Computed values

[BEEF-vdW] tetragonal TaB2 (tantalum diboride) [#141], (100) surface, 6.4 Å slab: work function φ = 5.4 eV; vs experimental value: TaB2 (P6/mmm): work function = 4.06 eV (extrapolated to 0 K from linear high-temperature dependence)
[PBEsol] hexagonal Y2Mg6Ca [#191], (10-10) surface, 15.6 Å slab: work function φ = 3.8 eV
[vdW-DF3-opt1] tetragonal In2AuSc3 [#123], (110) surface, 9.4 Å slab: work function φ = 4.0 eV
[r2SCAN+SOC] orthorhombic PtIr5Sc6 [#65], (010) surface, 19.9 Å slab: work function φ = 4.1 eV
[r2SCAN+SOC] rhombohedral TaYN2 [#166], (10-10) surface, 5.6 Å slab: work function φ = 3.6 eV
[PBEsol] rhombohedral AlSr [#166], (11-20) surface, 11.2 Å slab: work function φ = 3.2 eV
[optB86b-vdW] hexagonal InAu [#194], (10-10) surface, 14.9 Å slab: work function φ = 4.1 eV
[LDA] YNi2Zn4 [I4/mmm], (101) surface, 11.7 Å film: work function φ = 4.1 eV